Task: estimate the rev-vdW-DF2 result for the surface-bound H atom on the Al-terminated NiAl(100) slab (1.5 H atoms/nm², most stable site).
Answer: H local vibrational mode (LVM) frequency, lowest of three, host frozen 443 cm⁻¹, middle of three vibrational eigenfrequencies with only the H atom free to move 460 cm⁻¹ and H local vibrational mode (LVM) frequency, highest of three, host frozen 1755 cm⁻¹

Task: estimate the r2SCAN result for an extra H atom in amorphous W2C (in one cell, at the most stable site, with nearby atoms W 1.86, W 1.86, W 1.89 Å away) (remark: a learned potential made the glass).
Answer: ν<sub>min</sub> of the three H modes (host fixed) 1184 cm⁻¹, rigid-host ν<sub>vib</sub>(H) for the middle of the three modes 1215 cm⁻¹ and ν<sub>max</sub> of the three H modes (host fixed) 1527 cm⁻¹